## Cs4Ge2S7 [C2/c, #15]
r2SCAN+rVV10 results
dNN(S–S): 2.06 Å
Ge–S nearest-neighbor distance: 2.16 Å
Cs–S nearest-neighbor distance: 3.48 Å

## RhPt3Ga [Cmcm, #63]
r2SCAN meta-GGA results
Pt–Ga nearest-neighbor distance: 2.63 Å
Rh–Pt nearest-neighbor distance: 2.69 Å

## Ba3Ga2Ge2 [C2/m, #12]
r2SCAN meta-GGA results
Ga–Ge nearest-neighbor distance: 2.56 Å
Ba–Ge nearest-neighbor distance: 3.36 Å
Ba–Ga nearest-neighbor distance: 3.42 Å

## Cu6TiVSe8 [P-4m2]
r2SCAN meta-GGA results
V–Se nearest-neighbor distance: 2.34 Å
Cu–Se nearest-neighbor distance: 2.40 Å
Ti–Se nearest-neighbor distance: 2.41 Å

## Ca2MgPd4Sb3 [P-4m2]
r2SCAN meta-GGA results
Pd–Sb nearest-neighbor distance: 2.57 Å
Mg–Pd nearest-neighbor distance: 2.67 Å
Ca–Sb nearest-neighbor distance: 3.33 Å

## C2H6O2N4 [P21/c, #14]
r2SCAN+rVV10 results
H–N nearest-neighbor distance: 1.02 Å
C–O nearest-neighbor distance: 1.23 Å

## CaZn3V4O12 [P-1, #2]
r2SCAN+U results
V–O nearest-neighbor distance: 1.86 Å
Zn–O nearest-neighbor distance: 1.96 Å
Ca–O nearest-neighbor distance: 2.58 Å

## Ba3Zn3Al [C2/m]
r2SCAN meta-GGA results
Zn–Al nearest-neighbor distance: 2.66 Å
dNN(Zn–Zn): 2.66 Å
Ba–Zn nearest-neighbor distance: 3.36 Å